{"compound": "CH2F2 adsorbed on Si(100)-(2×1), with one OH and one H on each dimer, and every OH on the same side of the row", "system": "coverage 0.85 per nm², intact", "method": "HSE06-D3//r²SCAN+rVV10", "remark": "not checked against measurements", "adsorption energy (negative if bound) [eV]": -0.26}
{"compound": "wurtzite ZnO with Cd on 25% of the cation sites", "system": "(0001) film at -2% biaxial strain, one quasi-random Zn36Cd12O48 cell", "method": "HSE06 on r²SCAN+rVV10 geometries", "remark": "this method missed its lab check", "calculated band gap (counting any defect levels) [eV]": 1.97}
{"compound": "tetragonal ZrO2:In,Ta (P42/nmc, 3.12% In and 3.12% Ta relative to all cations)", "system": "relaxed lattice parameters and positions (zero stress), one Zr30InTaO64 SQS, no configurational averaging", "method": "r²SCAN+rVV10", "mean Bader charge of In [e]": 2.03, "mean Bader charge of Zr [e]": 2.70, "mean Bader charge of Ta [e]": 3.00, "mean Bader charge of O [e]": -1.34}
{"compound": "gas-phase ion-pair formation e⁻ + Ta(iPr)Cl4 → Ta(iPr)Cl3⁺ (rearranged) + Cl⁻ + e⁻", "method": "r²SCAN-D4//ωB97X-D3(BJ)", "remark": "not checked against measurements", "thermochemical threshold energy at 0 K [eV]": 6.82}
{"compound": "amorphous InGaZnO4 film surface with an areal OH density of 6.9/nm²", "system": "reaction Hf(NMe2)4 → Hf(NMe2)3* + NMe2* (Hf(NMe2)4 = tetrakis(dimethylamido)hafnium), surface cell area 1.16 nm², p = 10 Pa", "method": "transition-state theory on r²SCAN+rVV10", "remark": "this method missed its lab check on sticking probabilities; a lower, reacted state exists; crowded by its periodic images; one patch of a glass that a learned potential made; the saddle may be that of another motion; the slab has a lower form; with estimated vibrations", "log10 of the prefactor of the reaction from the adsorbed state in s⁻¹ (250 °C)": 12.5, "log10 of the rate constant of the reaction from the adsorbed state in s⁻¹ (250 °C)": 3.2}
{"compound": "aluminium nitride", "space_group": "P6_3mc", "system": "ordered alloy with Ca substituting for 1 of 8 Al atoms, wurtzite structure, neutral Al7CaN8 cell of symmetry Cm, in tension along [0001], other stresses relaxed", "method": "DFT (r2SCAN)", "remark": "the cell distorts with no load, and only one orientation of that was followed", "transverse strain (perpendicular to the load and to [-12-10], at 1% tensile strain) [%]": -0.2, "transverse strain (perpendicular to the load and to [-12-10], at 2.5% tensile strain) [%]": -0.5, "transverse strain (perpendicular to the load and to [-12-10], at 5% tensile strain) [%]": -0.9, "transverse strain (perpendicular to the load and to [-12-10], at 7.5% tensile strain) [%]": -1.3, "transverse strain (perpendicular to the load and to [-12-10], at 10% tensile strain) [%]": -1.6, "transverse strain (perpendicular to the load and to [-12-10], at 11.7% tensile strain) [%]": -1.8}
{"compound": "an interstitial O2 molecule in amorphous In-Ga-Zn oxide (In:Ga:Zn = 5:1:3)", "system": "at a site beside a void where it rests at charge -1 as a superoxide ion, with O bonded to In at 2.46 Å, and O bonded to Zn at 2.09 Å, Zn at 2.16 Å, Fermi level at the conduction band minimum, against O2 gas", "method": "DD-PBE0", "remark": "a learned potential made the glass; not checked against measurements, and a related check on crystals missed; without dispersion; one site in one model", "formation energy (charge -1) [eV]": 0.15, "formation energy (charge -2) [eV]": -0.37}
{"compound": "H2 adsorbed on Ir(211)", "method": "r²SCAN+rVV10//rev-vdW-DF2", "remark": "the same calculation in rev-vdW-DF2 missed its lab check; some starts fell apart, so it may be short-lived", "adsorption energy (negative if bound) [eV]": -0.07}